1. LiCaAs [Pnma, orthorhombic]: HISS calculated electronic band gap 2.15 eV